r²SCAN gives La3IrAg2 in Cmmm, #65 a σ_abs/V for a small spherical nanoparticle in water at λ = 400–700 nm of 19 μm²/μm³ and a σ_abs/V for a small spherical nanoparticle in water at λ = 700–1350 nm of 7.4 μm²/μm³.
r²SCAN predicts that Nb2CuAs in P21/m, #11 has a σ_abs/V for a small spherical nanoparticle in water at λ = 400–700 nm of 12 μm²/μm³ and a σ_abs/V for a small spherical nanoparticle in water at λ = 700–1350 nm of 4.5 μm²/μm³.
r²SCAN gives La3Ag4Au4 in Immm, #71 a σ_abs/V for a small spherical nanoparticle in water at λ = 400–700 nm of 31 μm²/μm³ and a σ_abs/V for a small spherical nanoparticle in water at λ = 700–1350 nm of 5.4 μm²/μm³.
r²SCAN gives Ta2FeCo9 in P4/mmm, #123 a σ_abs/V for a small spherical nanoparticle in water at λ = 400–700 nm of 8.9 μm²/μm³ and a σ_abs/V for a small spherical nanoparticle in water at λ = 700–1350 nm of 2.9 μm²/μm³.
r²SCAN gives YCu2Ga3 in P6/mmm, #191 a σ_abs/V for a small spherical nanoparticle in water at λ = 400–700 nm of 12 μm²/μm³ and a σ_abs/V for a small spherical nanoparticle in water at λ = 700–1350 nm of 4.0 μm²/μm³.
r²SCAN predicts that La4Ag3Au in Pmm2, #25 has a σ_abs/V for a small spherical nanoparticle in water at λ = 400–700 nm of 29 μm²/μm³ and a σ_abs/V for a small spherical nanoparticle in water at λ = 700–1350 nm of 5.5 μm²/μm³.
r²SCAN gives CaPdCuAl in R3m, #160 a σ_abs/V for a small spherical nanoparticle in water at λ = 400–700 nm of 38 μm²/μm³ and a σ_abs/V for a small spherical nanoparticle in water at λ = 700–1350 nm of 4.9 μm²/μm³.
r2SCAN+rVV10 predicts that La3Se2S in I4/mmm, #139 has a σ_abs/V for a small spherical nanoparticle in water at λ = 400–700 nm of 40 μm²/μm³ and a σ_abs/V for a small spherical nanoparticle in water at λ = 700–1350 nm of 15 μm²/μm³.
r²SCAN predicts that Ce2PbH2 in I4/mmm, #139 has a σ_abs/V for a small spherical nanoparticle in water at λ = 400–700 nm of 15 μm²/μm³ and a σ_abs/V for a small spherical nanoparticle in water at λ = 700–1350 nm of 5.0 μm²/μm³.
r²SCAN gives LuFe4Al8 in I4/mmm, #139 a σ_abs/V for a small spherical nanoparticle in water at λ = 400–700 nm of 15 μm²/μm³ and a σ_abs/V for a small spherical nanoparticle in water at λ = 700–1350 nm of 5.5 μm²/μm³.
r²SCAN predicts that Sc5GeTe4 in I4/m, #87 has a σ_abs/V for a small spherical nanoparticle in water at λ = 400–700 nm of 13 μm²/μm³ and a σ_abs/V for a small spherical nanoparticle in water at λ = 700–1350 nm of 12 μm²/μm³.
r²SCAN predicts that HfZr3S6 in C2/m has a σ_abs/V for a small spherical nanoparticle in water at λ = 400–700 nm of 25 μm²/μm³ and a σ_abs/V for a small spherical nanoparticle in water at λ = 700–1350 nm of 11 μm²/μm³.